Simulation summary

[DFT (r2SCAN)] B₄CaW (P6/mmm): volume-normalized absorption cross section of a small nanosphere in water (400–700 nm) = 16 μm²/μm³, volume-normalized absorption cross section of a small nanosphere in water (700–1350 nm) = 6.1 μm²/μm³
[DFT (r2SCAN)] CuLaSi₃ (I4mm): volume-normalized absorption cross section of a small nanosphere in water (400–700 nm) = 11 μm²/μm³, volume-normalized absorption cross section of a small nanosphere in water (700–1350 nm) = 3.6 μm²/μm³
[DFT (r2SCAN)] Ni₄Sn₆Y (I4̄2m): volume-normalized absorption cross section of a small nanosphere in water (400–700 nm) = 13 μm²/μm³, volume-normalized absorption cross section of a small nanosphere in water (700–1350 nm) = 6.4 μm²/μm³
[DFT (r2SCAN)] Ag₈Sc₃ (C2/m): volume-normalized absorption cross section of a small nanosphere in water (400–700 nm) = 21 μm²/μm³, volume-normalized absorption cross section of a small nanosphere in water (700–1350 nm) = 5.7 μm²/μm³
[DFT (r2SCAN)] Hf₃NbRu₄ (Pmmm): volume-normalized absorption cross section of a small nanosphere in water (400–700 nm) = 9.6 μm²/μm³, volume-normalized absorption cross section of a small nanosphere in water (700–1350 nm) = 5.0 μm²/μm³
[DFT (r2SCAN)] B₆LaNi₁₂ (Cmc2₁): volume-normalized absorption cross section of a small nanosphere in water (400–700 nm) = 19 μm²/μm³, volume-normalized absorption cross section of a small nanosphere in water (700–1350 nm) = 5.1 μm²/μm³
[DFT (r2SCAN)] FeRh₄Zn₂Zr (P4/mmm): volume-normalized absorption cross section of a small nanosphere in water (400–700 nm) = 9.8 μm²/μm³, volume-normalized absorption cross section of a small nanosphere in water (700–1350 nm) = 3.8 μm²/μm³
[DFT (r2SCAN)] AlB2-type lutetium diboride: volume-normalized absorption cross section of a small nanosphere in water (400–700 nm) = 17 μm²/μm³, volume-normalized absorption cross section of a small nanosphere in water (700–1350 nm) = 15 μm²/μm³
[DFT (r2SCAN)] Mg4AuGa3 (P4/mmm): volume-normalized absorption cross section of a small nanosphere in water (400–700 nm) = 14 μm²/μm³, volume-normalized absorption cross section of a small nanosphere in water (700–1350 nm) = 0.75 μm²/μm³
[DFT (r2SCAN)] PtAgBi (F-43m): volume-normalized absorption cross section of a small nanosphere in water (400–700 nm) = 18 μm²/μm³, volume-normalized absorption cross section of a small nanosphere in water (700–1350 nm) = 5.7 μm²/μm³
[DFT (r2SCAN)] AgGa₆Pd₂ (C2/m): volume-normalized absorption cross section of a small nanosphere in water (400–700 nm) = 11 μm²/μm³, volume-normalized absorption cross section of a small nanosphere in water (700–1350 nm) = 4.0 μm²/μm³
[DFT (r2SCAN)] Ag₄Au₄Cu (I4/mmm): volume-normalized absorption cross section of a small nanosphere in water (400–700 nm) = 37 μm²/μm³, volume-normalized absorption cross section of a small nanosphere in water (700–1350 nm) = 0.83 μm²/μm³